First-principles data

When Sc2BiO2 (scandium bismuth oxide) (space group I4/mmm) is calculated with DFT (r2SCAN), the N(E) within ~0.4 eV of EF is 0.118 states/eV per atom.

When the Ti-Ir compound TiIr (space group P4/mmm) is calculated with HSE12, the N(E) within ~0.4 eV of EF is 0.529 states/eV per atom.

When PdPtCu5 (space group Cm) is calculated with hybrid DFT (HSE06), the N(E) within ~0.4 eV of EF is 0.281 states/eV per atom.

We ran DFT (LDA) on YMn2Ge2 (space group I4/mmm) and found that its N(E) within ~0.4 eV of EF is 0.881 states/eV per atom, its spin polarization near EF is -18.05 % and its maximum atom-resolved spin moment is 3.367 μ_B. Experiment gives it an ordered moment of 2.95 μB (for Mn).

We ran HSE03 on Ag substituting for Pd in Sc5Pd4Si6 (space group Immm) (8.33% Ag) and found that its N(E) within ~0.4 eV of EF is 0.242 states/eV per atom.

When Au substituting for Pt in HfRhPtZn (space group I-4m2) (1 in 8) is calculated with r2SCAN+rVV10, the N(E) within ~0.4 eV of EF is 0.299 states/eV per atom.

When a neutral Ti monovacancy (V(Ti)) in Ti-Ir-In compound Ti2Ir2In (space group P4/mbm) (30-atom supercell) is calculated with HSEsol, the N(E) within ~0.4 eV of EF is 0.524 states/eV per atom.

We ran rev-vdW-DF2 on Sb substituting for Rh in TiRh3 (space group Pm-3m) (1 in 24) and found that its N(E) within ~0.4 eV of EF is 0.774 states/eV per atom.

We ran HISS on Sn substituting for Ga (11-fold site) in YZnGa5 (space group P4/mmm) (1 in 20) and found that its N(E) within ~0.4 eV of EF is 0.300 states/eV per atom.

When neutral Rh on the Ni site (Rh(Ni)) in Ta-Rh-Ni compound TaRh2Ni (space group P4/mmm) (32-atom supercell) is calculated with hybrid DFT (HSE06), the N(E) within ~0.4 eV of EF is 0.506 states/eV per atom.

When Mg6LaCu2 (space group P4/mmm) is calculated with DFT-PBEsol, the N(E) within ~0.4 eV of EF is 0.545 states/eV per atom.

When the Y-Au-Al compound Y3Au2Al3 (space group P-62m) is calculated with DFT (LDA), the N(E) within ~0.4 eV of EF is 0.639 states/eV per atom.

When Te substituting for Bi (Te(Bi)) (site 2 of 2) in La-Y-Bi compound LaY5Bi6 (space group C2/m) (1/18 substitution) is calculated with DFT-PBEsol (remark: doubtful), the N(E) within ~0.4 eV of EF is 0.200 states/eV per atom.

We ran hybrid DFT (HSE06) on Ir substituting for Co (Ir(Co)) in CoNiCuSi (cobalt nickel copper silicide) (space group F-43m) (1/8 substitution) and found that its N(E) within ~0.4 eV of EF is 0.287 states/eV per atom and its spin polarization near EF is -21.01 %.

When the V-Zn compound V7Zn (space group R-3m) is calculated with OFR2, the N(E) within ~0.4 eV of EF is 1.198 states/eV per atom.

We ran TM on Pd3Al (space group P4/mbm) and found that its N(E) within ~0.4 eV of EF is 0.624 states/eV per atom.

When CrPdAs (space group P-62m) is calculated with DFT (r2SCAN), the N(E) within ~0.4 eV of EF is 0.234 states/eV per atom, the spin polarization near EF is 23.35 % and the maximum atom-resolved spin moment is 3.196 μ_B.

When InSnSb (indium tin antimonide) (space group R3m) is calculated with DFT (r2SCAN), the N(E) within ~0.4 eV of EF is 0.391 states/eV per atom.

We ran DFT (r2SCAN) on As substituting for Si (As(Si)) in ScCu2Si (scandium copper silicide) (space group Cmcm) (1/8 substitution) and found that its N(E) within ~0.4 eV of EF is 0.371 states/eV per atom.

When neutral Pt on the In site (Pt(In)) in Zr-Pt-Pd-In compound ZrPtPdIn (space group F-43m) (32-atom supercell) is calculated with r2SCAN+SOC, the N(E) within ~0.4 eV of EF is 0.540 states/eV per atom.

When Zn3Ga5 (space group R-3m) is calculated with HISS (remark: doubtful), the N(E) within ~0.4 eV of EF is 0.305 states/eV per atom.

We ran BLYP on HfZr3C2N2 (space group Pmm2) and found that its N(E) within ~0.4 eV of EF is 0.242 states/eV per atom.

We ran DFT (r2SCAN) on Ni substituting for Pt (Ni(Pt)) (site 1 of 3) in Sr2Pt4Ga3As (strontium platinum gallium arsenide) (space group C222) (1/12 substitution) (remark: doubtful: the cells may differ in a second way, such as a distortion that only some of them made, so their differences needn't come from the stated change) and found that its N(E) within ~0.4 eV of EF is 0.406 states/eV per atom.

When Ga substituting for Ti (Ga(Ti)) in CaTi2O4 (calcium titanium oxide) (space group Cmcm) (1/12 substitution) is calculated with hybrid DFT (HSE06) (remark: doubtful: the cell isn't fully relaxed), the N(E) within ~0.4 eV of EF is 0.127 states/eV per atom.

When W substituting for Ti (W(Ti)) in Ti4TaN4 (titanium tantalum nitride) (space group I4/m) (1/16 substitution) is calculated with hybrid DFT (HSE06), the N(E) within ~0.4 eV of EF is 0.273 states/eV per atom.

We ran DFT-PBEsol on a neutral Ta monovacancy (V(Ta)) (site 3 of 4) in Ta-Nb compound Ta8Nb5 (space group P-1) (26-atom supercell) and found that its N(E) within ~0.4 eV of EF is 1.319 states/eV per atom.

We ran SOGGA11 on neutral S on the Te site (S(Te)) in PtSTe (space group C2/m) (36-atom supercell) and found that its N(E) within ~0.4 eV of EF is 0.315 states/eV per atom.

We ran DFT-PBEsol on Mg substituting for Ta (Mg(Ta)) in cubic Laves phase Cr2Ta (1/8 substitution) and found that its N(E) within ~0.4 eV of EF is 0.815 states/eV per atom.

We ran hybrid DFT (HSE06) on Bi substituting for Sb (Bi(Sb)) in CSbTi6 (space group R-3) (1/4 substitution) and found that its N(E) within ~0.4 eV of EF is 0.435 states/eV per atom.

When HfPd2P2 (hafnium palladium phosphide) (space group P-3m1) is calculated with hybrid DFT (HSE06), the N(E) within ~0.4 eV of EF is 0.479 states/eV per atom.

We ran DFT-PBEsol on Mo substituting for Nb (Mo(Nb)) in Nb-Pt-Pd compound NbPt5Pd2 (space group I4/mmm) (1/5 substitution) and found that its N(E) within ~0.4 eV of EF is 0.945 states/eV per atom.

When N substituting for C (N(C)) (next to 1 Ti and 3 W) in C3SiTiW (space group P3m1) (1/12 substitution) is calculated with DFT-PBEsol, the N(E) within ~0.4 eV of EF is 0.329 states/eV per atom.